{"compound": "amorphous oxide with a metal composition of In:Ga:Zn = 1:3:2", "system": "O atom (bonded to 2 Ga and 1 Zn at 1.81 to 1.93 Å), no defects, quench #6", "method": "HSE06 on r2SCAN geometries", "remark": "such values missed their lab check; a learned potential made the glass", "¹⁷O quadrupolar coupling constant C_Q [MHz]": 5.24}
{"compound": "amorphous oxide with a metal composition of In:Ga:Zn = 5:1:6", "system": "O atom (bonded to 3 In; 2.35 Å from the defect) at interstitial H (charge -1; as a hydroxyl; nearest metals Zn at 2.4 Å, Zn at 2.4 Å, In at 2.6 Å, In at 2.7 Å and Ga at 3.1 Å)", "method": "HSE06 on r2SCAN geometries", "remark": "such values missed their lab check; a learned potential made the glass; it may ionize in a larger cell; metals trap two of the electrons, and in HSE06 such forms are almost never as stable as charge +1", "¹⁷O quadrupolar coupling constant C_Q [MHz]": 4.92}